First-principles data

- monoclinic BiSbO4 in C2/c, Pb substituting for Bi, 25% Pb: DFT-PBE lattice constant a 12.14 Å, lattice constant b 4.971 Å, lattice constant c 5.705 Å, mean distance from the doped site to its 4 nearest neighbours 2.305 Å, change in volume per atom 1.529 %
- rocksalt caesium fluoride, barium on the cesium site (Ba(Cs)), 1-in-16 replacement: DFT-r2SCAN lattice constant a 6.042 Å, mean distance from the doped site to its 6 nearest neighbours 2.625 Å, change in volume per atom 1.400 %
- H2CdO2 in P-3m1, Ag substituting for Cd, under +1% of biaxial strain in the (0001) plane (on the ordered crystal's own axes), 1 in 6: rev-vdW-DF2 lattice constant a 3.578 Å, lattice constant c 4.549 Å, mean distance from the doped site to its 6 nearest neighbours 2.350 Å, change in volume per atom -0.596 %
- Mg3Zn4S3Se4 in Imm2: DFT-PBEsol lattice constant a 3.987 Å, lattice constant b 3.987 Å, lattice constant c 39.57 Å
- carbon (C), substitutional nitrogen (N(C)) in a sheet, 1-in-32 replacement: DFT-PBEsol lattice constant a 2.456 Å, height between the outermost atoms 0.000 Å, mean distance from the doped site to its 3 nearest neighbours 1.407 Å, change in area per atom -0.411 %
- TiTaC2 in P4/mmm, hafnium on the titanium site (Hf(Ti)), 1-in-8 replacement: DFT-r2SCAN lattice constant a 3.134 Å, lattice constant c 4.408 Å, mean distance from the doped site to its 6 nearest neighbours 2.252 Å, change in volume per atom 1.205 %
- 3C-carborundum, phosphorus on the carbon site (P(C)), 1-in-16 replacement: DFT-PBEsol lattice constant a 4.406 Å, mean distance from the doped site to its 4 nearest neighbours 2.169 Å, change in volume per atom 3.443 %
- DyLaCdZn in F-43m: DFT (LDA) lattice constant a 7.340 Å, density 8.050 g/cm³, mean distance to the nearest neighbour 3.178 Å, shortest distance between two atoms 3.178 Å
- ordered ZnS0.5Se0.5 in P-4m2, phosphorus on the selenium site (P(Se)), biaxial ε_∥ = -0.8% on (001), doping level 1/8: DFT-PBEsol lattice constant a 3.857 Å, lattice constant c 5.518 Å, mean distance from the doped site to its 4 nearest neighbours 2.287 Å, change in volume per atom -0.592 %
- ZrGeO4 in F222, F substituting for O (3-fold site), under +1.5% of biaxial strain in the (110) plane (on the ordered crystal's own axes), 1 in 20: DFT (LDA) lattice constant a 5.415 Å, lattice constant b 5.437 Å, lattice constant c 10.35 Å, mean distance from the doped site to its 3 nearest neighbours 2.270 Å, change in volume per atom 3.236 %
- lanthanum orthoantimonate (LaSbO4) in Pbcn: DFT-PBEsol lattice constant a 5.406 Å, lattice constant b 12.95 Å, lattice constant c 5.137 Å
- ordered Si0.5Sn0.5 in P-6m2: DFT-r2SCAN lattice constant a 4.231 Å, lattice constant c 6.992 Å, density 4.498 g/cm³, mean distance to the nearest neighbour 2.485 Å, mean distance from Sn to its 4 nearest neighbours 2.660 Å